First-principles data

We ran HSE06 on LiIn5S4Se4 (space group P-42m) and found that its a-axis length is 5.701 Å, its c is 11.69 Å, its crystal density is 4.480 g/cm³, its mean nearest-neighbour distance is 2.497 Å and its mean interatomic distance between indium and its 4 nearest neighbouring atoms is 2.553 Å.

We ran r²SCAN on C-site O in Zr3AlC2 MAX phase (space group P63/mmc) (O doping level: 25%) and found that its a-axis length is 3.301 Å, its c is 19.93 Å, its average distance from the dopant site to its 6 nearest neighbors is 2.367 Å and its relative change in volume per atom is -2.081 %.

We ran r²SCAN on Ti-site Cd (site 1 of 2) in gamma-Ti3O5 (space group C2/c) (1/12 substitution) and found that its a-axis length is 10.09 Å, its unit-cell edge length b is 5.131 Å, its c is 7.188 Å, its average distance from the dopant site to its 6 nearest neighbors is 2.238 Å and its relative change in volume per atom is 2.416 %.

When BeZnTe2 (space group P-4m2) is calculated with r²SCAN, the a-axis length is 4.152 Å and the c is 5.924 Å.

We ran r²SCAN on Nb-site In in Sr2NbO4 (space group I4/mmm) (1/5 substitution) and found that its a-axis length is 4.050 Å, its c is 12.61 Å, its average distance from the dopant site to its 6 nearest neighbors is 2.117 Å and its relative change in volume per atom is 1.269 %.

We ran r²SCAN on Zr2RuGe2 (space group P4/mbm) and found that its a-axis length is 6.474 Å and its c is 4.169 Å.

We ran HSE06 on AuGaSe2 (space group P42/m) and found that its a-axis length is 6.527 Å, its c is 6.396 Å, its crystal density is 5.175 g/cm³, its mean nearest-neighbour distance is 2.430 Å and its shortest nearest-neighbor distance is 2.425 Å.

When As-site Sb (next to 4 Al) in Al2BP2As (space group P3m1) (1/8 substitution) is calculated with r²SCAN, the a-axis length is 3.723 Å, the c is 18.60 Å, the average distance from the dopant site to its 4 nearest neighbors is 2.513 Å and the relative change in volume per atom is 1.251 %.